Simulation summary

Si3Ge:In (P-4m2, [In] = 3.8×10²⁰ cm⁻³, 3.12% of Ge sites) (periodically doped ordered alloy, neutral impurities, r2SCAN cell parameters from before doping, excluding SOC) was studied in TASK on r2SCAN geometries (remark: not checked against measurements), where its energy of the conduction-band valley at fractional position 0.33 along the Γ→Z line relative to the conduction-band minimum, undoped host equals 0.254 eV and its shift on doping of the conduction valley located 0.33 of the way from Γ to Z relative to the conduction band minimum equals 0.000 eV.